First-principles data

Within HSEsol, Mg2Hf3O8 (P6_3mc) is found to have a computed maximum gap around the Fermi energy of 6.061 eV and a computed ε(lowest unoccupied) − ε(highest occupied) of 6.061 eV.